SOGGA run on Cd2GeSiP4 (space group I-4) finished: average volume per atom = 21.3 A^3/atom
optB86b-vdW run on Mg2PdAuAl (space group C2/c) (remark: doubtful: it includes the strain energy of another functional's geometry) finished: formation energy from the elements = -0.57 eV atom⁻¹
DFT-PBEsol run on CdAlPSe (space group R3m) (remark: without LO-TO splitting) finished: top zone-centre optical mode = 403 cm^-1
HSE12s+SOC run on Ba3SnS4 (space group Pmm2), at 8 GPa finished: computed minimum direct energy gap = 1.663 eV
DFT-PBEsol run on ZrNb3CN3 (space group Amm2) finished: density of states N(E) averaged over approximately E_F ± 0.2 eV = 0.348 states/eV per atom, VRH shear modulus G = 173.3 GPa, Hill Young's modulus E_H = 435.1 GPa, isotropic Poisson ratio (VRH) = 0.255, v_L (polycrystal) = 8.119 km s⁻¹, isotropic aggregate V_S = 4.656 km s⁻¹
PET-OMAD-S (machine-learned potential) run on ZnInSn (space group P4/nmm) (remark: without LO-TO splitting) finished: top zone-centre optical mode = 151 cm^-1
PET-OMAD-S (machine-learned potential) run on half-Heusler ZrIrSb (remark: without LO-TO splitting) finished: top zone-centre optical mode = 197 cm^-1
DFT-PBEsol run on In2Ga3P4Sb (space group R3m), -0.8% biaxial strain in the (0001) plane finished: average volume per atom = 23.6 A^3/atom